DFT results

Q: What does GGA-PBEsol give for CaCsH3 (Pm-3m) ((111)-plane biaxial strain: +2%, cell clamped out of plane)?
A: The effective mass of electrons is 0.44 m₀.

Q: What does r²SCAN give for Cs2Pb2Cl3IBr2 (Pmm2) (+2% biaxial strain in the (001) plane)?
A: The effective mass of electrons is 0.26 m₀.

Q: What does GGA-PBEsol give for Ti2AlAuO6 (Pmm2) (15 GPa) (remark: doubtful)?
A: The effective mass of electrons is 1.96 m₀.

Task: estimate the GGA-PBE result for Si6GeC5 (P31m) ((0001) plane strained biaxially by +2%).
Answer: effective mass of electrons 0.33 m₀

Q: What does r²SCAN give for Y3GeN3O2 (Fmm2)?
A: The effective mass of electrons is 0.73 m₀.

Task: estimate the SCAN result for CdPbSSe (P3m1) (uniaxially strained by -0.5% along [11-20]) (remark: doubtful).
Answer: effective mass of electrons 0.28 m₀

Q: What does r²SCAN give for Al3As2Sb (Cm)?
A: The effective mass of electrons is 0.32 m₀.

Q: What does GGA-PBEsol give for Sn2Cs2Cl3Br3 (P4mm) ((110) plane strained biaxially by +0.8%)?
A: The effective mass of electrons is 0.41 m₀.

Q: What does LDA give for ordered Ge1.5Si1.5N4 (C2) ((010) plane strained biaxially by -1%)?
A: The effective mass of electrons is 0.42 m₀.

Q: What does GGA-PBE give for Mg3Ca3N4 (P2/m)?
A: The effective mass of electrons is 0.13 m₀.

Task: estimate the r2SCAN+rVV10 result for SrPbZr2O6 (Pmm2) (on the lattice of CaPbZr2O6) (remark: doubtful).
Answer: effective mass of electrons 0.94 m₀

Q: What does GGA-PBE give for InAl4GaN6 (P3m1)?
A: The effective mass of electrons is 0.37 m₀.

Q: What does GGA-PBE give for Al2Ga4P5As (Cm) ((001)-plane biaxial strain: +2%, cell clamped out of plane)?
A: The effective mass of electrons is 0.14 m₀.

Task: estimate the WC result for KLiCu2Te2 (P-3m1).
Answer: effective mass of electrons 0.13 m₀

Q: What does GGA-PBE give for SnZrPb2O6 (Amm2)?
A: The effective mass of electrons is 0.32 m₀.

Task: estimate the r²SCAN result for Na3BiSe3 (P213) (at 0.5 GPa).
Answer: effective mass of electrons 0.87 m₀